Calculated properties

- platinum (Fm-3m), open ledge with line direction [11-2] on the (111)-oriented surface, unreconstructed, one layer high, from the vicinal (243) surface with terraces 8.3 Å wide, for the Pt atom with 6 neighbours within 3.32 Å: PBEsol outward displacement from the bulk site (normal to the vicinal surface) -0.22 Å, mean change in its bond lengths from the bulk -3.8 %, centre of its occupied d states (relative to the Fermi level) -2.54 eV
- palladium monosilicide (100) (Pnma), MnP-type structure, axes b < a < c, 16.7 Å slab, relaxed in the 1×1 cell, a corrugated cut whose sides interlock by 0.03 Å, with Pd outermost on both sides, for the Pd atom 0.35 Å below the outermost atom: r2SCAN outward displacement from the bulk site -1.26 Å, lateral displacement from the bulk site 1.94 Å, Bader charge -0.42 e, shortest Pd-Si distance 2.436 Å
- TiN (Fm-3m), open step along [11-2] on the Ti-ended (111) surface, unreconstructed, one layer high, from the vicinal (7 11 9) surface with terraces 13.4 Å wide, lowest-energy edge termination in PBEsol at midway chemical potentials, whose least coordinated atom is Ti with 3 neighbours, with 1 more N atom per period than the crystal and its terraces would have, mean over the Ti atoms with 3 neighbours within 2.53 Å: PBEsol outward displacement from the bulk site (normal to the vicinal surface) -0.12 Å, mean change in its bond lengths from the bulk -4.3 %, centre of its occupied d states (relative to the Fermi level) -2.57 eV
- niobium trialuminide (110) (I4/mmm), D022 structure, 16.3 Å slab, relaxed in the 1×1 cell, cut between atomic planes 1.35 Å apart, with Al outermost on one side and Nb and Al on the other, on the side cut with Nb and Al outermost, for the Al atom 1.30 Å below the outermost atom: r2SCAN (remark: r2SCAN probably overstates the clean faces' magnetism) outward displacement from the bulk site 0.10 Å, lateral displacement from the bulk site 0.00 Å, Bader charge 0.35 e, shortest Al-Al distance 2.71 Å
- lead(II) telluride (111) (Fm-3m), 18.9 Å slab, relaxed in the 1×1 cell, cut between atomic planes 1.89 Å apart, with Te outermost on one side and Pb on the other, on the side cut with Pb outermost, for the Te atom 1.53 Å below the outermost atom: r2SCAN (remark: may depend on the slab's thickness) outward displacement from the bulk site 0.64 Å, lateral displacement from the bulk site 0.00 Å, Bader charge -0.66 e, shortest Te-Pb distance 3.074 Å
- wolfram (Im-3m), kink in the [1-11]-oriented step on the (110) surface, unreconstructed, from the vicinal (13 11 -4) surface with kinks 9.1 Å apart and terraces 9.3 Å wide, for the W atom with 13 neighbours within 3.28 Å: PBEsol outward displacement from the bulk site (normal to the vicinal surface) 0.08 Å, mean change in its bond lengths from the bulk -0.4 %, centre of its occupied d states (relative to the Fermi level) -2.79 eV